Computed values

Calculations on orthorhombic TiPdPr2O7 (Imma, #74) with DFT (PBEsol) (remark: 4f levels left out) yield a calculated smallest direct band-gap energy E_g,dir of 1.25 eV.
Calculations on pyrite-type CdSe2 with r2SCANh yield a calculated smallest direct band-gap energy E_g,dir of 1.78 eV, a density ρ of 6.07 g/cm³ and a formation energy ΔE_cp relative to the most competing phases of 44 meV/atom.